Task: estimate the optB88-vdW result for a Co$_4$Pt$_2$Cu(11-20) slab [R-3m, #166] (6.5 Å film).
Answer: work function 4.58 eV

Task: estimate the r2SCAN+rVV10 result for the (010) surface of CoPt2Ge4 [C2/m] (8.3 Å film).
Answer: work function 4.65 eV

Task: estimate the r2SCAN result for a vanadium monoxide(11-20) slab [R-3m, #166] (6.6 Å film).
Answer: work function 4.15 eV

Task: estimate the HSE06 result for a Ta$_2$W$_3$Mo$_4$(11-20) slab [P-3m1, #164] (8.9 Å film).
Answer: work function 4.64 eV

Task: estimate the PBEsol result for a Sr$_2$MnO$_3$Cl(100) slab [P4/nmm, #129] (3.9 Å film).
Answer: work function 3.79 eV

Q: What does r2SCAN+rVV10 give for a Ti$_4$Ni$_2$P$_3$(010) slab [Amm2, #38] (5.4 Å film)?
A: The work function is 3.78 eV.

Q: What does PBEsol+SOC give for a Zr$_5$RuCo$_4$(110) slab [P4/mmm, #123] (4.5 Å film)?
A: The work function is 3.79 eV.

Q: What does optPBE-vdW give for a Mg$_3$PtPd(001) slab [Cmcm, #63] (9.1 Å film)?
A: The work function is 4.24 eV.

Task: estimate the rev-vdW-DF2 result for an Au$_2$Sn$_3$(0001) slab [P6$_3$/mmc, #194] (6.6 Å film).
Answer: work function 4.23 eV

Q: What does r2SCAN+SOC give for the (110) surface of RhPt2Al3 [P4/mmm] (4.1 Å film)?
A: The work function is 4.96 eV.

Q: What does r2SCAN give for a Zr$_2$Nb$_2$C$_3$(001) slab [C2/m, #12] (5.3 Å film)?
A: The work function is 3.63 eV.

Q: What does r2SCAN+SOC give for the (001) surface of Ca8Mg2Rh [C2/m] (13.4 Å film)?
A: The work function is 2.92 eV.

Task: estimate the rev-vdW-DF2 result for a SrMg$_2$PtGa(100) slab [I4mm, #107] (8.7 Å film).
Answer: work function 3.57 eV

Task: estimate the HSE06 result for a Ni$_5$Ga$_2$Si(100) slab [I4/mmm, #139] (5.4 Å film).
Answer: work function 4.75 eV

Task: estimate the HSE06 result for a BaRhZn$_2$(11-20) slab [R3m, #160] (6.5 Å film).
Answer: work function 2.95 eV

Task: estimate the SG4 result for an InAuZrTe$_3$(010) slab [Cmcm, #63] (7.5 Å film).
Answer: work function 3.94 eV

Task: estimate the HSE06 result for a (010) slab of Sc2MnC2 [C2/m] (film thickness 9.3 Å) (remark: doubtful).
Answer: work function 3.85 eV

Q: What does r2SCAN give for the (100) surface of ZrAuAl2 [Cmcm] (10.2 Å film)?
A: The work function is 4.41 eV.

Q: What does r2SCAN+D3(BJ)-ATM give for a Ti$_4$AuAsN$_2$(11-20) slab [P-6m2, #187] (7.7 Å film)?
A: The work function is 3.70 eV.

Task: estimate the HSEsol result for a Ti$_3$W$_3$Al$_2$(10-10) slab [R32, #155] (6.1 Å film).
Answer: work function 4.06 eV

Task: estimate the r2SCAN result for a NbPtGe(010) slab [P2$_1$/m, #11] (7.8 Å film).
Answer: work function 4.56 eV

Task: estimate the r2SCAN result for a MgHfNiCu(110) slab [F-43m, #216] (8.8 Å film).
Answer: work function 3.93 eV

Q: What does SG4 give for a W$_2$IrRh(110) slab [P4/mmm, #123] (7.7 Å film)?
A: The work function is 4.69 eV.

Q: What does r2SCAN give for a SrRuPF(101) slab [P4/nmm, #129] (14.5 Å film)?
A: The work function is 3.89 eV.